First-principles data

crystal, space group, case, method, remark, result
rhombohedral NaBS2, "R-3c, no. 167", S(B) center, r²SCAN with HSE06 band edges, -, ZPL position for electron capture by a center of charge 0 1.91 eV; relaxation energy for electron capture in charge state 0 0.90 eV; average phonon energy for electron capture in charge state 0 38 meV; Huang–Rhys factor (lower bound) for electron capture in the 0 charge state 23.4; classical barrier for nonradiative electron capture in the 0 charge state 0.29 eV; emission peak energy for radiative electron capture in charge state 0 1.02 eV
rhombohedral AlZnPSe, "R3m, no. 160", Fe(Zn) center, r²SCAN with HSE06 band edges, further charges may be stable, ZPL position for electron capture by a center of charge +1 2.17 eV; relaxation energy for electron capture in charge state +1 0.17 eV; average phonon energy for electron capture in charge state +1 36 meV; Huang–Rhys factor (lower bound) for electron capture in the +1 charge state 4.9; classical barrier for nonradiative electron capture in the +1 charge state 5.71 eV; emission peak energy for radiative electron capture in charge state +1 2.00 eV